La2SiO5 (P21/c), Zr on La's site, site 4e at 0.01 0.12 0.23 by r2SCAN with HSE06 band edges => number of unpaired spins in charge state +1 0.00, number of unpaired spins in charge state 0 1, number of unpaired spins in charge state -1 0.00, number of unpaired spins in charge state -2 1